Computed values

MgCd3(SeO3)4 [P-1] by r2SCAN -> bandgap pressure coefficient α_P 37.6 meV/GPa, calculated bandgap volume deformation potential α_V -1.82 eV, calculated hydrostatic deformation potential of the lowest direct gap (dE/d ln V) -1.62 eV, bulk modulus (K) 48.3 GPa
Au3CsSi [C2/m] by r2SCAN -> nearest-neighbour bond length d(Au–Si) 2.40 Å, nearest-neighbour bond length d(Cs–Au) 3.58 Å
Sr3IrIn3Ge2 [P-62m] by r2SCAN -> mean ε2 over 800–2500 nm (interband only, no Drude term) 19
BaAg2SnSe3S [P1] by r2SCAN + spin-orbit coupling -> valence-band spin splitting Δ_v 0.00 meV, spin-orbit-induced spin splitting in the conduction band 0.00 meV, conduction band spin splitting parameter α_c 0.11 eV Å
GaIn5S7 [P21/m] by r2SCAN shifted to the HSE06 gap -> refractive index n at 47° from [100] (λ = 589 nm) 3.13, index of refraction for b-polarized light (589 nm) 3.15, refractive index (589 nm, 36° from c) 3.26
VLi5Cl8 [Cmmm] by r2SCAN+U shifted to the HSE06 gap -> photon energy hν at the 1 per micron onset of direct absorption 3.90 eV, calculated absorption onset relative to the band gap 0.82 eV, photon energy hν at the 10 per micron onset of direct absorption 4.04 eV, α_dir(589 nm) 0.00 per μm, theoretical maximum power conversion efficiency of a 0.5 μm thick solar cell from direct absorption 0.1 %
molybdenum trioxide [Pc] by r2SCAN+rVV10 -> density of states effective mass of holes 4.8 m_e, effective density of states in the valence band at 300 K 2.6e+20 cm⁻³, energy separation ΔE to the next valence band 0.45 eV
PuAg2LaO2Se2 [P4mm] by r2SCAN -> hole effective mass in the ab plane 47 m_e
CoCu2O3 [Pmmn] by HSE06 -> magnitude of the largest Co magnetic moment within atomic spheres 2.58 μ_B, magnitude of the largest Cu magnetic moment within atomic spheres 0.69 μ_B
PuLaO5 [C2/c] by r2SCAN+U -> average QTAIM atomic volume of La 19.2 Å³, average QTAIM atomic volume of Pu 13.3 Å³, average QTAIM atomic volume of O 17.0 Å³
PuRb2I4Cl2 [C2/m] by r2SCAN+U -> total magnetic moment per atom 0.00 μB/atom
Rh5Ti2As [Pbam] by r2SCAN -> real permittivity ε′ at 633 nm 18, ε_2 at 633 nm 32
Al4ScY [F-43m] by r2SCAN -> occupation n_4d per Y atom 2.3, mean energy of the filled yttrium 4d states measured from the Fermi level -1.90 eV, occupation n_3d per Sc atom 1.8, mean energy of the filled scandium 3d states measured from the Fermi level -1.34 eV, occupation n_3p per Al atom 2.3, mean energy of the filled aluminum 3p states measured from the Fermi level -3.22 eV
InPd14Sb [P4/mmm], Sb-121 Moessbauer spectrometry by r2SCAN -> Sb Mössbauer shift δ (w.r.t. InSb) 1.76 mm/s, electric quadrupole interaction parameter eQV_zz for antimony 1.98 mm/s, EFG tensor eigenvalue V_zz for Sb -4.51 ×10²¹ V/m², quadrupole asymmetry parameter for antimony 0.00
Y8GaTe4Se3 [R-3m] by r2SCAN+rVV10 -> average QTAIM atomic volume of Y 16.8 Å³, average QTAIM atomic volume of Ga 34.6 Å³, average QTAIM atomic volume of Te 40.1 Å³, average QTAIM atomic volume of Se 32.3 Å³
Pt2RhCo [P4/mmm] by r2SCAN -> volume 14.0 Å^3/atom